Calculated properties

## thermal ALD of iridium from (1,3-butadiene)(cyclopentadienyl)iridium and O$_{2}$ on Ir(100), doses: 10 Pa for 2 s then 100 Pa for 10 s, with 5 s purges
a mean-field microkinetic model on optB88-vdW//rev-vdW-DF2 (worse than guessing on published processes) results
remark: this model missed its lab check; depends on steps whose barriers are unknown; the model has no sink for the precursor's carbon, so any that stays limits growth; self-limited growth
net growth per cycle (GPC) of Ir at 100 °C: 2.0 atoms/nm²
net growth per cycle (GPC) of Ir at 200 °C: 2.0 atoms/nm²
net growth per cycle (GPC) of Ir at 300 °C: 2.1 atoms/nm²